First-principles data

In experiments on Ge (Fd-3m), the defect level below the conduction band is 0.28 eV (for Se, 300 K, donor). When Se on Ge's site in diamond-cubic Ge in Fd-3m is calculated with DD-RSH-CAM (remark: an unsure finite-size correction; spin-orbit coupling matters here, and is left out; this method missed its lab check), the (+/0) defect level above the top of the valence band is 0.50 eV and the (+/0) defect level below the bottom of the conduction band is 0.21 eV.

When La on Si's site in 3C-SiC in F-43m is calculated with r2SCAN with HSE06 band edges (remark: a lower state may be missing; less sure for a partly filled d or f shell; this method missed its lab check), the (+/0) defect level above the top of the valence band is 0.76 eV and the (+/0) defect level below the bottom of the conduction band is 1.47 eV.

We ran HSE on an Au interstitial in C in No. 227 (remark: a lower state may be missing; not converged with the cell's size; spin-orbit coupling matters here, and is left out; less sure for a partly filled d or f shell; the host's gap may be too narrow; the guest may have taken a host atom's site; this method missed its lab check) and found that its (2+/+) defect level above the top of the valence band is 0.37 eV and its (2+/+) defect level below the bottom of the conduction band is 4.92 eV.

We ran dielectric-dependent range-separated hybrid r2SCAN on In adatom on free-standing monolayer 2H-MoS2 (remark: depends on the cell's size; such values missed their lab check) and found that its (+/0) defect level above the top of the valence band is 1.98 eV, its (+/0) defect level below the bottom of the conduction band is 0.77 eV and its defect level ε(+1/0) with respect to the vacuum level is -4.68 eV.